Simulation summary

formula & symmetry & system & method & remark & polaron binding energy [eV] \\
\hline
Li$_2$Se$_3$Sn & Cc, #9 & self-trapped electron polaron & r2SCAN+rVV10 & no self-trapped carrier was found & 0.00 \\